DFT results

At the HSE06+D3 level, ZrSSe in P2$_1$/m (biaxially strained by -1.5% in the (100) plane) shows a minimum optical phonon frequency ω$_{min}$ at the Γ point (imaginary modes negative) of 68.39 cm-1.
At the PET-OMAD-S+D3(BJ) (machine-learned potential) level, ordered Sc$_{0.5}$Ga$_{0.25}$Al$_{0.25}$N in P4/mmm shows a minimum optical phonon frequency ω$_{min}$ at the Γ point (imaginary modes negative) of 138.7 cm-1.
According to r2SCAN meta-GGA, TiNiCuAl in F-43m (at 4 GPa) has a minimum optical phonon frequency ω$_{min}$ at the Γ point (imaginary modes negative) of 142.1 cm-1.
According to r2SCAN+D3(BJ), ZrPt3S8 in P-3m1 (on the lattice of Hf3ZrS8) has a minimum optical phonon frequency ω$_{min}$ at the Γ point (imaginary modes negative) of -94.88 cm-1.
According to r2SCAN meta-GGA, HfZr$_2$N in C2 (-1% [100] uniaxial strain) has a minimum optical phonon frequency ω$_{min}$ at the Γ point (imaginary modes negative) of 87.76 cm-1.
At the N12 level, YPt2Cu in P4/mmm shows a minimum optical phonon frequency ω$_{min}$ at the Γ point (imaginary modes negative) of 101.9 cm-1.
According to SG4, Ga3BP4 in Amm2 has a minimum optical phonon frequency ω$_{min}$ at the Γ point (imaginary modes negative) of 71.60 cm-1.
At the DFT (PBEsol) level, ordered Ba$_{0.5}$Sr$_{0.5}$NbO$_3$ in Fm$\bar{3}$m (7.5 GPa) shows a minimum optical phonon frequency ω$_{min}$ at the Γ point (imaginary modes negative) of 54.98 cm-1.
According to HSE06 hybrid DFT, KLi$_2$VO$_4$ in I$\bar{4}$2m has a minimum optical phonon frequency ω$_{min}$ at the Γ point (imaginary modes negative) of 152.2 cm-1.
At the r2SCAN+rVV10 level, PdSeO$_3$ in P2$_1$/m (biaxially strained by -2.4% in the (001) plane) shows a minimum optical phonon frequency ω$_{min}$ at the Γ point (imaginary modes negative) of 97.58 cm-1.
According to DFT (PBEsol), ordered Mg$_{0.25}$Zn$_{0.75}$S$_{0.5}$Te$_{0.5}$ in Amm2 has a minimum optical phonon frequency ω$_{min}$ at the Γ point (imaginary modes negative) of 42.47 cm-1.
At the DFT (PBEsol) level, rutile NbO$_2$ (constrained to the MoO$_2$ lattice) shows a minimum optical phonon frequency ω$_{min}$ at the Γ point (imaginary modes negative) of -67.46 cm-1.
According to BEEF-vdW, ordered LiMg$_{0.5}$Zn$_{0.5}$Sb in P$\bar{4}$m2 has a minimum optical phonon frequency ω$_{min}$ at the Γ point (imaginary modes negative) of -178.6 cm-1.
According to r2SCAN meta-GGA, BaRuAs in P4/nmm (biaxially strained by -2% in the (001) plane) has a minimum optical phonon frequency ω$_{min}$ at the Γ point (imaginary modes negative) of 61.64 cm-1.
According to PET-OMat-S (machine-learned potential), ordered Cs$_{1.5}$Rb$_{0.5}$N$_3$Br in P4 has a minimum optical phonon frequency ω$_{min}$ at the Γ point (imaginary modes negative) of 36.12 cm-1.
According to PET-OMat-S (machine-learned potential), CoSnSb in F$\bar{4}$3m has a minimum optical phonon frequency ω$_{min}$ at the Γ point (imaginary modes negative) of 144.2 cm-1.